Computed values

DyHS (space group P6_3/mmc) | r²SCAN+rVV10 with independent particles and HSE06's gap, at long wavelengths | long-wave birefringence by independent particles: 0.065 | long-wave refractive index by independent particles: 2.62
γ′-GaSe | r²SCAN with independent particles and HSE06's gap, at long wavelengths | long-wave birefringence by independent particles: 0.002 | long-wave refractive index by independent particles: 2.70; vs observed: GaSe (hexagonal, P-6m2): size of the birefringence 0.34 (approximate); GaSe (phase not stated): refractive index 2.6 (mid-infrared)
YSiS3 (space group R-3) | r²SCAN with independent particles and HSE06's gap, at long wavelengths | long-wave birefringence by independent particles: 0.227 | long-wave refractive index by independent particles: 2.31
Al6Au5HgMg11LiO24 (space group P2/m) | r²SCAN with independent particles and HSE06's gap, at long wavelengths | long-wave birefringence by independent particles: 0.275 | long-wave refractive index by independent particles: 2.23
Ga2SnS3 (space group P3m1) | r²SCAN+rVV10 with independent particles and HSE06's gap, at long wavelengths | long-wave birefringence by independent particles: 0.150 | long-wave refractive index by independent particles: 2.58
Mg2CaP2 (space group P-3m1) | r²SCAN with independent particles and G0W0's gap, at long wavelengths | long-wave birefringence by independent particles: 0.046 | long-wave refractive index by independent particles: 2.55
W2InLaO8 (space group I-4) | r²SCAN with independent particles and HSE06's gap, at long wavelengths | long-wave birefringence by independent particles: 0.067 | long-wave refractive index by independent particles: 2.19
Sn3Zn2Te5 (space group R3m) | r²SCAN with independent particles and HSE06's gap, at long wavelengths | long-wave birefringence by independent particles: 0.177 | long-wave refractive index by independent particles: 4.21
ScCuO3 (space group R3c) | r²SCAN+U with independent particles and r²SCAN+U's gap, at long wavelengths | long-wave birefringence by independent particles: 0.056 | long-wave refractive index by independent particles: 3.23
Be3Si6H8F6 (space group C2) | r²SCAN with independent particles and HSE06's gap, at long wavelengths | long-wave birefringence by independent particles: 0.356 | long-wave refractive index by independent particles: 1.82
CuO (space group I4_1/acd) | r²SCAN+U with independent particles and r²SCAN+U's gap, at long wavelengths | long-wave birefringence by independent particles: 0.456 | long-wave refractive index by independent particles: 2.86; vs observed: CuO (C2/c): refractive index 2.63 (at 589 nm, 298 K); CuO (tenorite, C2/c): size of the birefringence 0.54 (single crystal)
Rb2Te2 (space group Pbam) | r²SCAN+rVV10 with independent particles and HSE06's gap, at long wavelengths | long-wave birefringence by independent particles: 0.658 | long-wave refractive index by independent particles: 2.38